Relaxed structures from a DFT study of interstitial O near the interface of amorphous Al2O3 on amorphous SiO2

They can include metastable forms and reference structures, such as a clean host or a free molecule. Learned potentials proposed many of the starting structures, and made any amorphous part.

A periodic cell (Al52O149Si35, charge -1, net moment 1 μB), relaxed in r2SCAN:
236
Lattice="11 0 0 0 11 0 0 0 24.3453" pbc="T T T"
Si 7.252 7.428 0.14
Al 2.481 8.675 0.061
Al 5.407 0.959 0.172
Al 2.622 2.934 0.165
O 3.088 6.162 0.328
O 4.299 8.664 0.262
O 1.155 1.994 0.386
Si 8.98 5.175 0.422
O 4.182 2.17 0.535
Al 6.055 4.941 0.66
O 2.597 10.354 0.697
Al 1.093 0.261 0.803
Al 10.632 2.853 0.866
O 7.721 4.393 1.14
O 6.258 6.632 1.131
O 8.218 8.416 1.081
O 9.52 1.606 1.159
Al 9.947 7.793 1.195
O 9.636 6.08 1.653
O 2.031 8.038 1.665
O 5.233 0.184 1.774
O 2.732 3.677 1.81
Al 4.271 9.694 1.829
Al 2.58 6.385 1.987
O 5.507 4.14 2.106
Al 4.276 2.953 2.205
O 0.043 3.616 2.415
Al 8.544 1.324 2.515
O 10.652 8.569 2.544
O 0.763 10.91 2.533
Al 7.465 9.159 2.609
O 5.736 8.662 2.651
O 7.569 10.879 2.758
Al 1.417 9.228 2.866
Al 7.149 4.157 3.038
Al 10.405 5.189 3.003
O 1.361 5.605 3.039
O 7.134 2.298 3.14
Al 1.64 3.738 3.225
Al 5.969 0.878 3.293
O 3.797 6.604 3.34
O 3.203 9.794 3.254
Al 5.541 7.075 3.538
O 4.48 2.012 3.678
O 8.822 4.407 3.665
O 8.385 8.295 3.815
Al 0.373 0.917 3.927
O 9.65 1.375 3.903
O 1.7 2.059 3.97
O 6.414 5.551 4.068
Al 10.278 8.028 4.241
O 10.215 6.289 4.351
O 2.898 4.114 4.477
O 1.06 8.569 4.483
O 5.541 10.799 4.66
Al 2.999 5.829 4.798
Al 3.884 10.208 4.815
Al 3.203 2.344 5.021
O 6.041 7.77 5.232
Al 9.349 2.355 5.343
Al 9.107 5.187 5.308
O 10.807 3.298 5.416
O 0.262 10.919 5.432
Al 7.896 8.238 5.513
O 3.018 0.511 5.664
O 3.562 8.711 5.729
O 7.933 10.018 5.92
O 8.256 3.599 5.999
O 4.333 5.975 5.969
Al 6.251 5.95 5.966
Al 1.856 8.314 5.986
O 9.81 8.492 5.964
O 8.06 6.481 6.07
O 1.848 6.562 6.101
Al 6.45 10.889 6.205
Al 9.658 10.364 6.335
Al 1.569 0.15 6.59
O 9.42 1.183 6.652
O 6.449 1.49 6.725
O 3.413 2.984 6.73
O 10.186 5.399 6.759
Al 4.882 8.038 6.782
O 5.913 4.379 6.854
Al 10.85 3.837 7.044
Al 6.991 3.043 7.093
O 5.625 9.665 7.124
Al 4.207 4.613 7.288
O 1.613 9.5 7.356
O 6.028 6.914 7.63
O 1.156 1.43 7.71
O 1.388 4.199 7.719
Al 9.503 6.744 7.657
Al 1.61 5.925 7.773
O 9.951 10.415 8.13
Al 10.364 1.233 8.278
Al 2.387 2.804 8.258
O 9.95 3.026 8.358
O 3.295 5.888 8.354
O 0.235 6.924 8.43
O 8.482 8.053 8.423
O 3.917 8.742 8.561
O 8.439 5.618 8.712
O 7.181 3.246 8.917
Al 5.491 9.687 8.876
O 4.089 3.677 9.003
Al 7.173 6.916 9.02
Al 2.307 9.342 9.011
Al 8.737 9.625 9.145
O 7.138 10.382 9.241
Al 8.799 3.993 9.3
O 4.871 0.192 9.618
Al 5.686 3.667 9.805
O 1.786 2.705 9.944
O 5.853 8.142 9.869
O 2.273 10.823 9.951
O 10.684 0.981 10.139
Al 3.519 5.318 10.109
O 1.564 5.427 10.213
Al 0.508 6.855 10.182
O 5.492 5.339 10.329
O 1.751 8.164 10.277
Al 6.502 0.66 10.417
Al 1.415 1.209 10.785
O 8.123 1.241 10.827
O 9.644 4.126 10.831
O 9.299 9.855 10.768
O 7.528 6.897 10.898
Al 3.872 10.813 11.046
Si 9.461 0.398 11.133
O 5.724 2.405 11.067
O 10.141 7.275 11.08
O 3.828 6.806 11.178
Al 1.343 3.934 11.278
Al 5.675 6.942 11.305
Si 2.765 7.957 11.611
O 3.166 4.13 11.671
O 3.538 9.301 11.838
Si 8.813 7.13 11.94
O 5.656 10.896 11.852
O 2.93 0.964 12.023
O 7.429 3.941 12.14
O 0.764 2.331 12.177
Si 9.003 4.295 12.307
Si 6.272 2.936 12.55
O 0.739 4.918 12.636
O 9.945 0.635 12.666
O 1.819 7.376 12.767
O 8.98 5.8 12.861
O 5.87 7.613 12.914
O 8.401 8.284 12.998
Si 10.58 2.003 13.277
O 5.171 3.856 13.308
Si 3.561 4.019 13.258
Si 5.93 0.208 13.421
O 6.701 1.654 13.445
O 9.567 3.238 13.37
Si 1.495 5.973 13.557
Si 3.083 1.095 13.652
Si 6.979 8.375 13.798
O 2.97 2.677 13.978
O 2.938 5.308 14.022
O 4.496 0.472 14.117
O 6.703 9.976 14.072
O 1.966 0.216 14.404
O 10.96 1.72 14.818
O 0.567 6.413 14.783
O 7.119 7.752 15.286
Si 0.92 0.658 15.563
Si 10.956 6.536 16.249
O 0.143 10.398 16.163
O 9.789 5.443 16.515
O 10.322 8.005 16.507
O 1.729 1.357 16.751
Si 6.899 7.865 16.878
O 5.421 7.301 17.225
O 1.154 6.3 17.296
O 7.115 9.445 17.327
Si 10.679 9.358 17.31
O 7.812 6.762 17.635
O 8.196 1.208 17.672
O 1.733 3.755 17.659
Si 8.854 5.551 17.843
O 3.237 8.323 17.917
O 8.214 4.045 18.045
Si 1.868 2.218 18.09
O 9.455 9.973 18.146
Si 7.981 10.604 18.13
O 3.443 5.686 18.25
Si 1.883 5.244 18.257
Si 4.247 7.106 18.29
O 0.767 9.032 18.441
Si 8.056 2.542 18.667
O 3.321 1.952 18.759
Si 2.254 8.984 19.01
O 9.783 6.105 19.058
O 0.773 1.724 19.201
O 6.575 2.312 19.31
O 2.707 10.484 19.303
O 7.289 10.767 19.592
O 1.143 5.214 19.708
O 4.76 7.229 19.834
Si 3.377 0.805 19.909
O 9.111 2.446 19.914
Si 6.392 0.972 20.229
O 4.873 0.487 20.291
Si 10.728 5.745 20.332
O 2.383 8.062 20.335
Si 0.853 1.438 20.816
O 9.763 4.725 21.129
Si 3.733 7.519 21.076
O 2.443 1.288 21.16
O 0.047 0.143 21.314
Si 9.638 3.151 21.296
O 0.115 6.831 21.426
O 0.155 2.658 21.598
O 6.766 1.309 21.725
O 4.397 8.706 21.944
O 3.489 6.232 22
O 10.083 8.988 22.182
O 8.658 2.813 22.525
Si 0.184 7.882 22.642
Si 10.254 10.527 22.607
O 8.811 0.206 22.831
Si 7.824 1.477 22.924
O 1.698 8.394 22.913
O 2.655 4.029 23.215
Si 5.161 9.147 23.273
Si 3.591 5.332 23.354
O 6.575 8.351 23.37
O 5.248 10.717 23.352
O 5.136 4.88 23.578
O 8.213 6.278 23.815
O 0.053 10.547 23.995
O 10.711 7.372 24.089
O 10.115 4.211 24.243
O 6.973 1.653 24.272

A periodic cell (Al52O149Si35, charge +1, net moment 1 μB), relaxed in r2SCAN:
236
Lattice="11 0 0 0 11 0 0 0 24.3453" pbc="T T T"
Al 2.373 8.412 0.01
Al 5.351 1.011 0.107
Al 2.475 2.892 0.108
O 2.87 6.329 0.183
Si 7.113 7.405 0.242
O 4.174 8.713 0.346
O 1.013 1.953 0.366
O 4.04 2.135 0.496
Si 8.901 5.158 0.452
Al 6.002 4.793 0.576
O 2.35 10.305 0.569
Al 0.84 0.215 0.74
Al 10.501 2.818 0.872
O 9.444 1.534 1.22
O 7.652 4.352 1.18
O 6.048 6.532 1.167
Al 9.849 7.752 1.204
O 8.088 8.303 1.232
Al 3.811 10.043 1.562
O 5.147 0.184 1.712
O 2.597 3.683 1.743
O 9.539 6.043 1.704
O 1.825 7.993 1.65
Al 2.358 6.322 1.906
O 5.418 4.074 2.054
Al 4.138 2.936 2.161
O 10.889 3.569 2.435
O 0.61 10.867 2.5
Al 8.492 1.279 2.596
O 10.504 8.52 2.583
Al 7.428 9.084 2.806
Al 1.254 9.188 2.837
O 7.508 10.828 2.804
Al 5.405 6.766 2.889
Al 7.101 4.101 3.014
O 1.195 5.559 3.005
O 5.836 8.432 2.987
O 7.058 2.264 3.114
Al 10.274 5.144 3.076
O 3.055 9.859 3.136
Al 5.905 0.85 3.243
Al 1.508 3.702 3.176
O 3.659 6.458 3.15
O 4.36 1.952 3.606
O 8.712 4.386 3.762
Al 0.279 0.857 3.91
O 6.279 5.571 3.912
O 9.588 1.408 4.005
O 1.539 2.053 3.997
O 8.407 8.358 4.072
Al 10.21 7.964 4.293
O 2.804 4.058 4.372
O 10.196 6.231 4.472
O 0.985 8.524 4.467
Al 3.844 10.256 4.644
O 5.53 10.768 4.623
Al 2.954 5.76 4.714
Al 3.114 2.336 4.975
O 0.242 10.858 5.423
Al 9.361 2.402 5.459
Al 9.127 5.127 5.463
O 2.994 0.521 5.563
O 10.663 3.583 5.59
O 3.522 8.778 5.588
Al 6.128 5.873 5.724
Al 7.753 8.136 5.709
O 4.299 5.742 5.822
O 7.904 6.346 5.925
Al 1.845 8.322 5.942
O 1.888 6.57 6.109
O 7.947 9.936 6.116
O 8.298 3.62 6.18
O 6.029 7.677 6.175
O 9.933 8.406 6.154
Al 6.48 10.955 6.152
Al 9.679 10.387 6.386
Al 1.599 0.142 6.539
O 6.54 1.6 6.454
O 9.517 1.174 6.711
O 3.366 2.987 6.68
O 5.956 4.476 6.942
Al 4.66 8.491 6.884
O 10.005 5.565 7.105
Al 6.984 3.071 7.151
Al 4.22 4.537 7.233
O 5.532 9.977 7.203
Al 10.716 3.98 7.302
O 1.664 9.518 7.326
Al 10.06 7.247 7.509
O 1.248 1.403 7.699
O 1.363 4.25 7.781
Al 1.798 5.944 7.824
O 10.082 10.38 8.165
Al 10.531 1.18 8.309
Al 2.397 2.819 8.266
O 3.475 5.866 8.34
O 0.569 7.131 8.45
O 9.995 2.887 8.531
O 3.944 8.763 8.517
O 8.802 7.997 8.575
O 7.583 5.449 8.674
Al 5.623 9.685 8.948
O 7.129 2.963 8.961
O 4.107 3.595 8.958
Al 2.385 9.405 9.005
Al 8.841 9.695 9.191
O 7.275 10.47 9.191
O 8.674 5.086 9.365
Al 7.568 7.102 9.408
O 5.009 0.213 9.642
O 6.132 8.049 9.67
Al 8.818 3.178 9.845
Al 5.672 3.642 9.786
O 1.802 2.727 9.965
O 2.444 10.872 9.97
O 10.899 0.882 10.191
Al 3.597 5.339 10.161
O 1.663 5.484 10.199
Al 6.635 0.789 10.329
Al 0.678 6.947 10.253
O 5.513 5.287 10.391
O 1.86 8.29 10.357
O 8.421 1.453 10.587
O 9.272 9.928 10.844
Al 1.608 1.229 10.866
O 10.08 3.871 11.022
O 5.858 2.434 11.09
O 7.701 6.775 11.11
O 3.937 6.891 11.134
O 10.25 7.258 11.118
Al 4.046 10.86 11.078
Si 9.635 0.441 11.154
Al 1.307 3.951 11.271
Al 5.77 6.991 11.256
O 3.24 4.157 11.649
Si 2.909 8.04 11.654
O 5.937 10.965 11.814
O 3.728 9.358 11.879
O 3.127 1.022 12.04
O 7.778 3.828 11.951
Si 8.998 7.069 12.102
O 0.912 2.263 12.295
Si 9.328 4.234 12.435
Si 6.479 3.025 12.514
O 9.936 0.695 12.703
O 0.859 4.952 12.663
O 1.95 7.409 12.774
O 5.988 7.78 12.808
O 9.212 5.727 12.976
O 8.574 8.224 13.129
O 5.395 4.02 13.187
Si 3.749 4.086 13.208
Si 6.174 0.282 13.393
O 6.912 1.755 13.419
Si 10.723 1.952 13.393
O 9.746 3.216 13.586
Si 1.64 6.002 13.581
Si 3.31 1.152 13.677
Si 7.084 8.435 13.792
O 3.257 2.739 13.979
O 3.107 5.358 13.986
O 6.956 10.057 14.042
O 4.733 0.512 14.076
O 2.214 0.264 14.442
O 0.694 6.423 14.792
O 0.086 1.562 14.896
O 7.039 7.771 15.257
Si 1.134 0.573 15.617
Si 10.983 6.511 16.225
O 0.427 10.254 16.163
O 9.799 5.42 16.431
O 10.324 7.974 16.459
O 1.866 1.329 16.809
Si 6.871 7.857 16.859
O 5.398 7.302 17.235
O 1.143 6.269 17.306
Si 10.718 9.312 17.273
O 7.105 9.427 17.316
O 7.804 6.732 17.55
O 8.143 1.207 17.584
O 1.712 3.732 17.694
Si 8.837 5.514 17.747
O 8.171 4.021 17.943
O 3.181 8.297 17.914
O 9.478 10.038 17.981
Si 1.877 2.206 18.147
Si 7.981 10.61 18.063
Si 1.875 5.226 18.276
O 3.434 5.673 18.279
Si 4.219 7.105 18.289
O 0.683 8.936 18.497
Si 7.995 2.529 18.583
O 3.302 1.987 18.885
O 9.756 6.036 18.981
Si 2.194 8.964 19.001
O 0.747 1.668 19.204
O 6.51 2.284 19.22
O 2.627 10.482 19.235
O 7.32 10.782 19.55
O 1.13 5.222 19.724
O 9.048 2.437 19.84
O 4.731 7.268 19.837
Si 3.334 0.744 19.928
Si 6.337 0.946 20.142
O 4.843 0.364 20.22
Si 10.679 5.721 20.276
O 2.339 8.087 20.353
Si 0.791 1.346 20.814
O 9.748 4.689 21.09
Si 3.677 7.506 21.052
O 2.376 1.157 21.199
Si 9.592 3.118 21.222
O 10.944 0.069 21.309
O 10.98 6.844 21.361
O 0.083 2.576 21.578
O 6.62 1.356 21.652
O 3.388 6.181 21.914
O 4.288 8.626 22.046
O 9.86 8.941 22.163
O 8.584 2.825 22.448
Si 10.984 7.851 22.603
Si 10.063 10.484 22.556
O 8.639 0.213 22.747
Si 7.705 1.521 22.818
O 1.484 8.37 22.907
O 2.481 4.058 23.226
Si 3.429 5.347 23.291
Si 5.049 9.148 23.334
O 5.128 10.72 23.358
O 6.456 8.354 23.501
O 4.956 4.884 23.599
O 7.999 6.215 23.901
O 10.489 7.292 24.046
O 10.78 10.479 23.992
O 6.869 1.765 24.18
O 10.007 4.183 24.25

A periodic cell (Al52O149Si35, net moment 2 μB), relaxed in r2SCAN:
236
Lattice="11 0 0 0 11 0 0 0 24.3453" pbc="T T T"
Si 7.252 7.442 0.104
Al 2.52 8.476 0.076
Al 5.38 0.964 0.163
Al 2.587 2.945 0.164
O 3 6.277 0.27
O 4.335 8.629 0.265
O 1.157 1.962 0.428
Si 8.958 5.17 0.397
O 4.141 2.173 0.537
Al 6.022 4.957 0.626
O 2.604 10.239 0.717
Al 1.135 0.202 0.788
Al 10.611 2.816 0.851
O 7.688 4.395 1.114
O 6.242 6.641 1.069
O 8.207 8.411 1.083
O 9.477 1.594 1.163
Al 9.933 7.794 1.191
O 9.606 6.075 1.637
O 2.033 7.989 1.724
O 5.199 0.188 1.77
O 2.705 3.724 1.812
Al 4.198 9.715 1.79
Al 2.553 6.328 1.997
O 5.472 4.154 2.083
Al 4.244 2.961 2.194
O 10.985 3.579 2.421
Al 8.518 1.301 2.526
O 0.76 10.874 2.521
O 10.644 8.542 2.556
Al 7.439 9.138 2.613
O 5.715 8.643 2.671
O 7.539 10.864 2.768
Al 1.416 9.195 2.882
Al 7.101 4.146 2.983
Al 10.413 5.198 2.956
O 1.277 5.571 2.996
O 7.119 2.303 3.128
Al 1.591 3.706 3.234
Al 5.941 0.872 3.284
O 3.191 9.782 3.27
O 3.764 6.546 3.364
O 8.778 4.472 3.634
Al 5.491 7.096 3.577
O 4.457 2.024 3.668
O 8.384 8.292 3.828
Al 0.36 0.865 3.911
O 9.639 1.363 3.908
O 1.665 2.034 3.973
O 6.405 5.546 4.042
O 10.178 6.268 4.337
Al 10.261 8.03 4.252
O 2.826 4.097 4.49
O 1.047 8.533 4.505
O 5.534 10.806 4.666
Al 3.886 10.191 4.82
Al 3.007 5.792 4.855
Al 3.187 2.325 5.023
Al 9.105 5.153 5.338
O 6.026 7.759 5.255
Al 9.361 2.309 5.372
O 10.765 3.348 5.385
O 0.251 10.886 5.429
Al 7.883 8.22 5.526
O 3.008 0.497 5.654
O 3.575 8.693 5.743
O 7.953 10.007 5.91
O 8.267 3.576 5.97
O 4.361 5.893 5.963
Al 6.245 5.956 6.008
O 8.04 6.45 6.041
Al 1.867 8.291 6.005
O 9.803 8.438 6
O 1.873 6.541 6.143
Al 6.473 10.892 6.192
Al 9.667 10.335 6.366
Al 1.566 0.13 6.587
O 9.448 1.164 6.677
O 6.497 1.492 6.703
O 3.444 2.956 6.725
O 10.193 5.41 6.755
O 5.958 4.378 6.888
Al 4.885 8.087 6.853
Al 10.878 3.851 7.039
Al 7.024 3.036 7.11
O 5.662 9.689 7.141
Al 4.243 4.567 7.307
O 1.626 9.491 7.361
O 6.042 6.927 7.64
O 1.167 1.428 7.692
O 1.427 4.188 7.693
Al 9.555 6.782 7.666
Al 1.662 5.91 7.849
O 9.977 10.403 8.149
Al 10.393 1.23 8.302
Al 2.413 2.783 8.255
O 9.974 3.034 8.343
O 3.362 5.871 8.359
O 0.264 6.93 8.436
O 8.499 8.063 8.427
O 3.952 8.748 8.547
O 8.473 5.628 8.701
O 7.222 3.241 8.925
Al 5.526 9.711 8.896
O 4.128 3.648 9.001
Al 7.203 6.915 9.027
Al 2.345 9.352 9.013
Al 8.764 9.624 9.177
Al 8.832 4.005 9.303
O 7.169 10.388 9.268
O 4.902 0.21 9.629
Al 5.722 3.661 9.813
O 1.802 2.706 9.933
O 5.882 8.147 9.875
O 2.306 10.838 9.944
O 10.713 0.987 10.146
Al 3.565 5.314 10.121
O 1.59 5.434 10.152
Al 0.532 6.87 10.196
O 5.522 5.338 10.328
O 1.787 8.169 10.271
Al 6.534 0.674 10.444
Al 1.446 1.217 10.799
O 8.158 1.252 10.841
O 9.678 4.138 10.828
O 9.333 9.865 10.792
O 7.55 6.908 10.897
O 5.755 2.41 11.077
O 10.155 7.295 11.071
Al 3.904 10.831 11.057
Si 9.493 0.409 11.154
O 3.855 6.808 11.18
Al 1.357 3.946 11.256
Al 5.7 6.943 11.318
Si 2.797 7.967 11.612
O 3.18 4.144 11.656
O 3.576 9.307 11.822
Si 8.836 7.148 11.946
O 5.679 10.911 11.867
O 2.944 0.967 12.031
O 7.459 3.949 12.134
O 0.791 2.358 12.174
Si 9.032 4.309 12.306
Si 6.298 2.953 12.561
O 0.751 4.966 12.58
O 9.987 0.652 12.678
O 1.838 7.399 12.761
O 9.002 5.815 12.856
O 5.892 7.627 12.915
O 8.418 8.3 12.999
Si 3.577 4.034 13.249
Si 10.615 2.026 13.286
O 5.19 3.886 13.291
Si 5.952 0.224 13.439
O 9.6 3.26 13.371
O 6.719 1.673 13.46
Si 1.5 5.992 13.545
Si 3.101 1.106 13.663
Si 6.998 8.388 13.807
O 2.995 2.692 13.97
O 2.938 5.318 14.005
O 4.514 0.484 14.125
O 6.726 9.989 14.082
O 1.984 0.232 14.415
O 10.995 1.753 14.826
O 0.556 6.41 14.763
O 7.135 7.755 15.286
Si 0.932 0.67 15.573
O 0.136 10.41 16.145
Si 10.94 6.543 16.232
O 9.771 5.453 16.503
O 10.31 8.015 16.48
O 1.733 1.352 16.775
Si 6.896 7.871 16.877
O 5.413 7.311 17.206
O 1.138 6.309 17.278
Si 10.668 9.367 17.289
O 7.103 9.452 17.322
O 7.803 6.768 17.642
O 8.179 1.214 17.669
O 1.713 3.765 17.653
Si 8.841 5.553 17.835
O 3.23 8.341 17.907
O 8.199 4.048 18.038
Si 1.856 2.234 18.102
O 9.446 9.982 18.128
Si 7.971 10.609 18.122
Si 1.873 5.257 18.239
O 3.432 5.698 18.222
Si 4.236 7.117 18.267
O 0.754 9.035 18.419
Si 8.038 2.546 18.662
O 3.307 1.984 18.784
Si 2.24 9.005 18.991
O 9.774 6.093 19.055
O 0.756 1.75 19.214
O 6.561 2.313 19.314
O 2.678 10.51 19.284
O 7.281 10.768 19.588
O 1.151 5.239 19.701
O 4.742 7.233 19.816
Si 3.36 0.815 19.911
O 9.092 2.453 19.913
Si 6.374 0.966 20.22
O 4.855 0.478 20.284
Si 10.729 5.749 20.322
O 2.368 8.095 20.328
Si 0.834 1.421 20.818
Si 3.715 7.529 21.049
O 9.794 4.718 21.138
O 2.424 1.283 21.171
O 0.044 0.102 21.289
Si 9.618 3.149 21.296
O 0.095 6.846 21.417
O 0.11 2.604 21.64
O 6.739 1.292 21.724
O 4.389 8.684 21.95
O 3.44 6.234 21.963
O 10.047 8.983 22.223
O 8.604 2.849 22.515
Si 0.169 7.881 22.642
Si 10.246 10.533 22.598
O 8.82 0.247 22.829
Si 7.8 1.493 22.91
O 1.682 8.389 22.925
O 2.557 4.074 23.247
Si 3.515 5.364 23.327
O 6.598 8.391 23.344
Si 5.157 9.147 23.266
O 5.2 10.72 23.354
O 5.039 4.879 23.592
O 8.217 6.283 23.787
O 0.052 10.567 23.983
O 10.722 7.358 24.1
O 6.947 1.659 24.266
O 10.097 4.189 24.252

A periodic cell (Al52O149Si35, charge +1, net moment 1 μB), relaxed in r2SCAN:
236
Lattice="11 0 0 0 11 0 0 0 24.3453" pbc="T T T"
Al 5.385 1.033 0.071
Al 2.448 2.804 0.069
O 0.906 1.977 0.268
Si 7.042 7.433 0.257
O 3.942 8.882 0.27
O 4.075 2.151 0.437
Si 8.821 5.198 0.442
O 3.035 6.042 0.363
Al 5.926 4.808 0.583
O 2.2 10.583 0.694
Al 0.503 0.356 0.93
Al 10.482 2.865 0.871
O 7.589 4.374 1.176
O 5.985 6.539 1.172
Al 9.845 7.762 1.181
O 8.077 8.315 1.208
O 9.681 1.37 1.308
O 1.781 8.1 1.563
Al 3.721 10.17 1.572
O 5.123 0.229 1.695
O 9.454 6.066 1.706
O 2.5 3.428 1.778
Al 2.333 6.434 1.884
Al 4.111 2.88 2.132
O 5.352 4.066 2.057
O 10.792 3.547 2.478
Al 8.512 1.222 2.589
O 10.505 8.482 2.596
O 0.543 10.883 2.673
O 1.123 5.557 2.843
Al 7.432 9.052 2.796
O 7.5 10.801 2.782
Al 5.345 6.807 2.894
O 5.82 8.46 2.924
Al 1.235 9.208 2.882
O 7.072 2.255 3.001
Al 7.052 4.11 2.982
Al 10.214 5.157 3.042
Al 5.902 0.859 3.211
Al 1.457 3.73 3.157
O 3.59 6.54 3.213
O 3.038 9.874 3.161
O 4.331 1.968 3.629
O 8.632 4.418 3.805
O 6.242 5.583 3.878
O 8.412 8.279 4.048
Al 0.191 0.863 4.079
O 9.472 1.312 4.09
O 1.385 2.14 4.178
Al 10.225 7.92 4.309
O 2.724 4.099 4.386
O 10.217 6.17 4.496
O 0.99 8.495 4.497
O 5.52 10.798 4.597
Al 3.839 10.246 4.679
Al 2.982 5.778 4.769
Al 3.066 2.361 4.998
Al 9.075 5.145 5.472
O 0.21 10.81 5.529
O 2.961 0.525 5.564
Al 8.965 2.057 5.611
O 3.541 8.774 5.631
O 10.467 3.291 5.692
Al 6.115 5.883 5.676
Al 7.757 8.091 5.684
O 4.337 5.678 5.846
O 7.109 1.589 5.945
O 5.995 7.722 5.881
O 7.866 6.315 6.001
Al 1.873 8.3 5.979
Al 6.588 10.912 6.029
O 1.907 6.543 6.113
O 7.998 9.861 6.084
O 9.927 8.315 6.184
O 8.447 3.629 6.341
Al 9.713 10.233 6.537
Al 1.602 0.119 6.593
O 3.42 2.964 6.707
O 9.497 1.013 6.904
O 6.033 4.414 6.92
Al 4.766 8.464 6.888
Al 6.974 2.948 7.096
O 10.017 5.504 7.099
O 5.577 10.042 7.116
Al 4.268 4.532 7.288
Al 10.652 3.902 7.384
O 1.668 9.493 7.354
Al 10.065 7.185 7.567
O 1.226 1.375 7.744
O 1.343 4.194 7.71
Al 1.803 5.894 7.849
Al 2.4 2.8 8.276
O 3.488 5.899 8.303
O 10.059 10.174 8.305
Al 10.51 1.08 8.429
O 0.594 7.09 8.446
O 3.998 8.848 8.474
O 10.007 2.848 8.625
O 6.224 7.373 8.602
O 6.664 2.354 8.687
O 8.8 7.699 8.701
Al 5.613 9.804 8.888
O 4.188 3.709 8.992
Al 2.429 9.413 9.019
O 7.282 10.46 9.124
O 7.818 4.591 9.287
Al 7.636 6.386 9.321
Al 8.748 9.476 9.306
O 4.964 0.303 9.54
Al 5.944 3.774 9.642
O 6.04 8.203 9.849
O 1.829 2.726 9.968
Al 8.933 3.329 9.953
O 2.443 10.884 9.964
Al 6.616 1.012 10.053
Al 3.687 5.31 10.126
O 1.705 5.464 10.131
O 10.898 0.836 10.243
O 5.582 5.381 10.341
Al 0.729 6.942 10.251
O 1.92 8.272 10.344
O 8.445 1.579 10.5
Al 1.62 1.225 10.878
O 9.14 9.985 10.918
O 6.011 2.636 11.03
Al 4.11 10.921 11.041
O 10.156 4.042 11.053
O 7.734 6.753 11.056
O 10.292 7.309 11.088
Si 9.555 0.495 11.154
O 3.959 6.858 11.167
Al 1.385 3.982 11.273
Al 5.805 6.971 11.291
O 3.282 4.171 11.642
Si 2.978 8.057 11.644
O 5.941 0.126 11.682
O 3.813 9.379 11.792
O 3.137 1.038 12.021
O 7.904 3.908 12.1
Si 9.019 7.125 12.052
O 0.931 2.283 12.29
Si 6.556 3.114 12.505
Si 9.44 4.353 12.518
O 0.935 5.039 12.625
O 9.842 0.833 12.692
O 2.022 7.49 12.807
O 6.009 7.779 12.813
O 9.304 5.855 13.012
O 8.576 8.28 13.069
Si 3.808 4.12 13.196
O 5.448 4.09 13.183
Si 6.202 0.348 13.275
O 6.935 1.81 13.387
Si 10.745 1.994 13.398
Si 1.716 6.06 13.575
Si 3.351 1.181 13.652
O 9.915 3.346 13.656
Si 7.104 8.484 13.758
O 6.967 10.108 13.924
O 4.773 0.528 14.006
O 3.311 2.768 13.961
O 3.168 5.393 13.977
O 2.274 0.294 14.444
O 0.761 6.431 14.796
O 0.097 1.51 14.876
O 7.055 7.84 15.236
Si 1.16 0.54 15.597
O 0.483 10.183 16.095
Si 0.032 6.474 16.218
O 9.849 5.376 16.407
O 10.361 7.926 16.474
O 1.829 1.269 16.842
Si 6.903 7.848 16.841
Si 10.771 9.285 17.237
O 1.182 6.209 17.305
O 5.447 7.278 17.268
O 7.145 9.408 17.324
O 7.852 6.706 17.486
O 8.164 1.192 17.567
Si 8.873 5.483 17.711
O 1.727 3.663 17.753
O 8.198 3.996 17.927
O 3.223 8.254 17.938
O 9.536 10.043 17.925
Si 8.034 10.592 18.04
Si 1.893 2.129 18.185
Si 1.915 5.175 18.282
O 3.475 5.619 18.262
Si 4.257 7.055 18.31
O 0.729 8.939 18.477
Si 8.038 2.506 18.574
O 3.341 1.905 18.877
O 9.781 5.998 18.958
Si 2.226 8.91 19.02
O 0.802 1.566 19.277
O 6.577 2.258 19.266
O 2.682 10.406 19.336
O 7.405 10.75 19.542
O 1.17 5.207 19.732
O 9.119 2.406 19.809
O 4.729 7.185 19.875
Si 3.4 0.696 19.957
Si 6.414 0.894 20.149
O 4.918 0.331 20.22
Si 10.706 5.69 20.249
O 2.322 7.987 20.347
Si 0.88 1.296 20.895
O 9.796 4.651 21.075
Si 3.667 7.46 21.081
O 2.477 1.153 21.243
Si 9.641 3.081 21.198
O 10.964 6.828 21.332
O 0.117 0.008 21.509
O 0.116 2.53 21.594
O 6.719 1.225 21.675
O 3.381 6.197 22.023
O 4.266 8.669 21.979
O 9.836 8.909 22.195
O 8.61 2.807 22.414
Si 10.959 7.794 22.593
Si 10.142 10.409 22.667
Si 7.781 1.49 22.832
O 8.79 0.242 22.874
O 1.444 8.38 22.881
O 2.51 3.978 23.194
Si 3.47 5.261 23.339
Si 4.933 9.202 23.312
O 5.079 10.773 23.314
O 5.027 4.788 23.508
O 6.322 8.4 23.581
O 7.931 6.255 23.891
O 10.48 7.215 24.037
O 6.96 1.705 24.21
O 10.796 10.244 24.157
O 9.906 4.185 24.265
Al 2.101 8.908 24.343
